First-principles data

YPd7Si2 (I4/mmm), neutral Si vacancy, 30-atom cell
functional: r2SCAN+D3(BJ)-ATM
density of states within about 0.4 eV of the Fermi level: 0.274 states/eV per atom

Hf2Zr7 intermetallic (P-62m, #189), (10-10)-oriented surface, 7.5 Å thick
functional: HSE12s
computed band gap: 0.0 eV

E-phase NiSiTi, neutral Ni on the Si site, supercell size: 24 atoms, reference: pure elements
functional: MACE-MPA-0 (machine-learned potential)
defect formation energy: 2.0 eV

Mg2Pb2Se2SnTe3 (Imm2, #44)
functional: B1WC
computed band gap: 1.2 eV

magnesium indium aluminum oxide MgInAlO4 (Cm, #8), neutral vacant O site (next to 1 Al, 1 In and 2 Mg), 28 atoms per supercell
functional: M05-2X
computed widest gap near the Fermi level: 5.513 eV
computed gap between filled and empty levels: 5.513 eV

TiAg3Zn12 intermetallic (P4/mmm, #123), In replacing Ag (site 1 of 2), 1 out of 6
functional: r2SCAN
substitution energy: 0.9 eV

HfTi3Cu2 (P4mm), (110) surface, 8.4 Å film
functional: HISS
remark: doubtful: it includes the strain energy of another functional's geometry
surface energy: 2.2 J/m2

Rb2ZrCl4Br2 (C2/m)
functional: HSEsol
remark: doubtful
mean electron mass: 2.10 m_e

scandium hafnium nitride ScHfN (P3m1, #156), (11-20)-oriented surface, 8.0 Å thick
functional: rMS-RPBEl
work function: 3.0 eV

Ba3Pb5 (Cmcm), (100) surface, 11.1 Å film
functional: HSE06
remark: doubtful: it includes the strain energy of another functional's geometry
surface energy: 0.5 J/m2

MoRu7 intermetallic (P-6m2, #187), (11-20)-oriented surface, 6.8 Å thick
functional: HISS
computed band gap: 0.0 eV

MgZr2Ti intermetallic (P4/mmm, #123), (110)-oriented surface, 4.3 Å thick
functional: EAM (force field)
surface energy: 1.5 J/m2

O5SiZn2 (Cm, #8), Cu replacing Zn, 1 out of 8
functional: r2SCAN+D3(BJ)-ATM
net spin moment of the cell: 1 μB
largest spin moment on one atom: 0.647 μB

ordered MoS0.5SeTe0.5 (Pmn21, #31), neutral vacant Te site, 24 atoms per supercell
functional: r2SCAN+rVV10+SOC
computed widest gap near the Fermi level: 0.285 eV
computed gap between filled and empty levels: 0.285 eV

Na4C4P3N (Fmm2)
functional: PBEsol
energy of formation: 0.5 eV/atom

TiPd2Zn3 intermetallic (P4mm, #99)
functional: PBEsol
density of states within about 0.2 eV of the Fermi level: 0.544 states/eV per atom
spin polarisation near the Fermi level: -5.66 %
shear modulus (Hill average): 33.12 GPa
Young's modulus (Hill average): 92.21 GPa
elastic constant C11: 152.5 GPa
elastic constant C12: 147.7 GPa